Calculated properties

* Rb2Cu2TeSe (Amm2): r2SCAN+D3(BJ) calculated band gap 1.65 eV